{"formula": "Y5Bi4Te", "sg": "I4/m", "case": "neutral Bi vacancy, 30-atom cell, from the pure elements", "xc": "r²SCAN", "formation energy E_f [eV]": 3.49}
{"formula": "Al8C2S3O5", "sg": "P1", "xc": "AM05", "remark": "doubtful: it includes the strain energy of another functional's geometry", "ΔEf [eV per atom]": -1.57}
{"formula": "AuK2Cs3As2", "sg": "R-3m", "xc": "HSE06", "remark": "doubtful", "harmonic mean of the directional hole effective masses [m0]": 1.052}
{"formula": "WVGeSi3", "sg": "Amm2", "case": "(010) surface, 9.0 Å thick film", "xc": "r²SCAN", "calculated electronic band gap [eV]": 0.00}
{"formula": "Cu2SnS2Se", "sg": "Cm", "case": "neutral Sn-on-Se antisite, 36-atom cell, from the pure elements", "xc": "HSE06", "remark": "doubtful: it includes the strain energy of another functional's geometry", "formation energy E_f [eV]": 1.73}
{"formula": "SnInSc4C2", "sg": "P-6m2", "case": "Ta on the Sc site (site 1 of 2), 1 out of 16", "xc": "mBEEF", "remark": "doubtful: it includes the strain energy of another functional's geometry", "energy of substitution [eV]": 0.26}
{"formula": "CrNa2KO4", "sg": "I-42m", "case": "(100) surface, 14.4 Å thick film", "xc": "r2SCAN+rVV10", "calculated electronic band gap [eV]": 0.17}
{"formula": "Co2FeB", "case": "(010) film, thickness ~10 Å, Ni replacing the outermost Co atoms", "xc": "GGA-PBEsol", "mean density of states in a window of roughly ±0.2 eV centred on EF [states/eV per atom]": 0.954, "DOS spin polarization near EF [%]": -49.99, "maximum atom-resolved spin moment [μB]": 2.306}
{"formula": "VO2", "sg": "Cmcm", "case": "(110) surface, 4.7 Å thick film", "xc": "GGA-PBEsol", "magnetization M [Bohr magnetons per atom]": 0.33}
{"formula": "Co2YLa", "sg": "Amm2", "case": "(010) surface, 4.0 Å thick film", "xc": "optB86b-vdW", "remark": "doubtful", "work function φ [eV]": 3.00}
{"formula": "In2HfCl2Br4", "sg": "C2/m", "case": "(110) surface, 11.7 Å film", "xc": "HLE17", "valence band maximum below the vacuum level [eV]": 7.95}
{"formula": "CaAuZn3", "sg": "Cmcm", "case": "(110) surface, 15.3 Å film", "xc": "r²SCAN", "surface energy per unit area [J/m²]": 0.81}
{"formula": "Al4Ga2AsSb5", "sg": "P3m1", "case": "Mg on the Al site (site 2 of 4), 1 out of 16", "xc": "SevenNet-l3i5 (machine-learned potential)", "energy of substitution [eV]": -0.13}
{"formula": "Sc4CNO2", "sg": "I4/mmm", "case": "(100) surface, 4.5 Å film", "xc": "MS1", "remark": "doubtful: it includes the strain energy of another functional's geometry", "surface energy per unit area [J/m²]": 1.20}
{"formula": "Sn3TiS7Te", "sg": "P3m1", "xc": "rVV10", "mean density of states in a window of roughly ±0.4 eV centred on EF [states/eV per atom]": 0.359}
{"formula": "ScZrZn2", "sg": "Fm-3m", "case": "(110) surface, 4.7 Å film", "xc": "HSE06", "remark": "doubtful: it includes the strain energy of another functional's geometry", "surface energy per unit area [J/m²]": 1.44}